First-principles data

A freestanding sheet of SnS2 (bilayer, one layer rotated by 180°, S directly above S) was studied in HSE06@PBE, where its E_vac − E_VBM equals 7.30 eV.
Within HSE06, a freestanding sheet of ordered In0.5Ga0.5Se (180°-twisted bilayer with Se in the hollow position) (remark: doubtful) is found to have an E_vac − E_VBM of 5.75 eV.
Within r2SCAN, a freestanding sheet of MoSTe (bilayer, 0° twist, S at the hollow site) (remark: doubtful) is found to have an E_vac − E_VBM of 3.35 eV.
A freestanding sheet of ordered In0.5Ga0.5Se0.5Te0.5 (bilayer, parallel stacking, Se over Te) was studied in PBE+D3(BJ) (remark: doubtful), where its E_vac − E_VBM equals 4.63 eV.